DFT results

1. monoclinic Ga₂O₃, As substituting for Ga (As_{Ga}), octahedral Ga site, neutral: r2SCAN + T-matrix (remark: not checked against measurements) lowest resonant phonon-scattering frequency (sharp or broad, from the scattering phase shifts) 5.8 THz
2. wurtzite AlN (P6₃mc), C substituting for Al (C_{Al}), neutral, 1 unpaired electron, C relaxed off the site: PBEsol (partly with r2SCAN force constants) + T-matrix (remark: not checked against measurements; leaves out scattering by the defect's spin or reorientation) lowest resonant phonon-scattering frequency (sharp or broad, from the scattering phase shifts) 6.2 THz